MgTi7Al8 (space group I4/mmm, #139) by r2SCAN meta-GGA => mean atomic volume 16.3 Å³ per atom
Pd5Ag6Sb (space group P4/mmm, #123) by r2SCAN meta-GGA => mean atomic volume 16.5 Å³ per atom
Ti2Mo2Ru (space group R-3m, #166) by r2SCAN meta-GGA => mean atomic volume 15.3 Å³ per atom
TlHf2S4 (space group P21/m) by r2SCAN meta-GGA => mean atomic volume 25.5 Å³ per atom